compound; space group; case; functional; remark; result
interstitial C at the coincidence interface of Al3Sc(111) with Ru(0001); -; one solute atom per 0.87 nm², matched at 3:13 surface cells, rotated by 16.1°, Ru strained by 2.7% and 2.7%; PBEsol; "the same calculation in r2SCAN missed its lab check; an idealized interface, with no sites tried inside the Ru; the conductor would break within itself first"; Δ(2γ_int) per solute atom in the Rice-Wang model, solute on the Al3Sc fracture surface (negative = embrittling) -0.17 eV
gas-phase oxidative addition Ru(cymene) + H2O → RuH(cymene)(OH); -; cymene: p-cymene; PW6B95-D3(BJ)//ωB97X-D3(BJ) (ωB97X-V for some structures); the same calculation in ωB97M-V missed its lab check on activation energies; ΔH‡ (298 K, singlet path, vs. separated reactants) 21.3 kJ/mol
OH-terminated amorphous SiO2 (4.1 OH nm⁻²); -; "reaction ethanedithiol → C2H5S2* + H* (by S-H scission, opening one of the surface's Si-O bonds; ethanedithiol = 1,2-ethanedithiol), simulation cell cross-section 1.45 nm²"; ωB97M-V//r2SCAN+rVV10; "not checked against measurements; one patch of a glass that a learned potential made; the slab has a lower form"; reaction energy from the separated reactants to the adsorbed products -0.50 eV
the gas-phase dissociative electron attachment e⁻ + CoCl2(OH) → CoCl2⁻ + OH; -; -; ωB97M-V//ωB97X-D3(BJ); "not checked against measurements; unsure, as CCSD(T) disagrees"; thermochemical onset at 0 K -0.81 eV
OH/H-terminated Si0.5Ge0.5(100) (OH on Si and H on Ge in each dimer, alternating sides of the row); -; etch step (*Ge)(*GeH)(*Si)Si(OH) + HF(g) → (*Ge)(*GeH)SiF(OH) + *SiH (HF breaking the Si-Si back bond), Si site with initial bond lengths Si–O 1.66 Å, Si–Si 2.36 Å, Si–Ge 2.40 and 2.47 Å, cleavage of the 2.36 Å bond, 1.22 nm² surface cell; RPBE//r2SCAN+rVV10; "r2SCAN+rVV10 missed its lab check on barriers; one random arrangement of the alloy"; "activation barrier relative to the adsorbed reactants 1.77 eV; ΔETS vs. isolated reactants 1.41 eV; activation energy of the reverse reaction 1.92 eV"
Si(100)-(2×1), with one F on each dimer atom; -; "etch step (*Ge)2SiF2 + F(g) → (*Ge)SiF3 + *Ge• (F• breaking the Si-Ge back bond, from the Si side; once the site has reacted with 1 F2; Ge in place of three of the site's Si neighbours), 1.18 nm² cell"; HSE06-D3(BJ)//r2SCAN+rVV10; "this method missed its lab check on barriers; a barrierless path may exist; its electronic state is in doubt; semilocal DFT tends to lower or remove radicals' barriers; the path was followed in a higher electronic state; the saddle covers only a later part of the step; the saddle covers only part of the step"; Ea,rev 0.89 eV
SiO2 on the polar faces of Al0.25Ga0.75N; -; "O atom (bonded to 2 Si at 1.61 to 1.67 Å with an angle of 148°; 1.2 Å into the amorphous SiO2 from the interface at the N face (000-1) of Al0.25Ga0.75N) in a stack"; r2SCAN ΔSCF on HSE06 geometries; "atoms' shifts narrowly missed their lab check; one small model of the interface"; EB − ⟨EB⟩ for O 1s (average taken inside the amorphous SiO2) -0.14 eV
gas-phase ion-pair formation e⁻ + GeH2(vinyl) → GeH(vinyl)⁺ (rearranged) + H⁻ + e⁻; -; -; CCSD(T)//ωB97X-D3(BJ); not checked against measurements; thermochemical onset at 0 K 9.06 eV
InGaZnO4; P2/m; Mg on Zn's site next to interstitial F, Ga and Zn ordered in rows, charge -1, atom: F with 1 Mg at 1.91 Å, 1 Ga at 1.95 Å, 1 Zn at 2.01 Å and 6 O at 2.32 to 2.48 Å, part of the defect; HSE06 ΔSCF on r2SCAN geometries; such values missed their lab check, which had only other elements; F 1s binding energy minus that of fluorine substituting for oxygen in charge state +1 -2.12 eV
beta-Si3N4; P6_3/m, hexagonal; Vac_Si, spin magnetic moments of 1 and 0 μB in charge states -3 and -4, respectively; DD-r2SCAN; an unsure charge correction; "configuration-coordinate difference ΔQ between the q = -3 and q = -4 equilibrium geometries 1.19 amu^½ Å; largest single-atom relaxation between charge states -3 and -4 0.14 angstrom"
bare Pd(111); -; etch step Cl2(g) → 2 Cl (each on 3 Pd) (Cl2 breaking its Cl-Cl bond), 1.05 nm² cell; RPBE//r2SCAN+rVV10; "not checked against measurements; its electronic state is in doubt"; energy change from the separated reactants to the product -2.40 eV
ZnO; -; Vac_Zn-F_O associate, charge 0, spin 1/2, about C1 symmetry, nucleus: Zn with 4 O at 1.93 to 2.01 Å, 2.01 Å from the atom with the most spin; PBEsol on HSE06 geometries; -; "zinc-67 nuclear quadrupole coupling constant (NQCC) 8.12 MHz; site spin magnetisation (Voronoi-cell integration) 0.017 electrons"
non-crystalline In-Zn oxide of metal composition In:Zn = 1:1; -; "O vacancy (charge +1; the missing O was bonded to 1 In and 3 Zn; nearest metals In at 1.7 Å, Zn at 2.2 Å, Zn at 2.4 Å, Zn at 2.9 Å and Zn at 3.3 Å)"; HSE06; "not checked against measurements; a learned potential made the glass; it may ionize in a larger cell"; relative energy E_rel (zero at the mean of the two neighboring charge states, positive for a never-stable form) 0.40 eV
D022 Al3Nb; -; TiAl3 prototype, Pearson symbol tI8; r2SCAN; not checked against measurements; "Sharvin conductance per unit area through the (001) plane 0.101 ×10¹⁵ S/m²; Sharvin conductance per unit area through the (100) plane 0.0872 ×10¹⁵ S/m²; Sharvin conductance per unit area through the (110) plane 0.0855 ×10¹⁵ S/m²; Sharvin conductance per unit area through the (101) plane 0.0947 ×10¹⁵ S/m²; Sharvin conductance per unit area through the (111) plane 0.0909 ×10¹⁵ S/m²; ballistic conductance per area, mean over all planes 0.0967 ×10¹⁵ S/m²"
O in place of one Al atom in the top plane of the Al-terminated Al3Ta(110) surface; -; O relaxes off the site; RPBE on rescaled rev-vdW-DF2 geometries; the same calculation in rev-vdW-DF2 missed its lab check on pure metals; "reaction energy for substituting O for Al, consuming H2O(g) and releasing H2(g) and Al(s) 0.50 eV; segregation energy E_seg with respect to the same type of site at a depth of 5.3 Å (negative if this site is favoured) -2.19 eV"
non-crystalline In-Ga oxide of metal composition In:Ga = 3:1; -; "O atom (bonded to 4 In; 2.58 Å from the defect) at interstitial H (charge +1; as a hydroxyl; nearest metals Ga at 2.4 Å, In at 2.5 Å, Ga at 2.5 Å, In at 2.5 Å and In at 2.6 Å)"; r2SCAN; "not checked against measurements; a learned potential made the glass; the structure isn't a minimum in HSE06; without the cell's charged background, about 0.2 eV higher per unit of positive charge; with the core hole its sign may differ"; "O 1s binding energy shift without final-state effects, relative to the O average in the defect-free film -0.08 eV; O 1s binding energy shift without final-state effects, relative to the same atom in the absence of the defect 0.18 eV"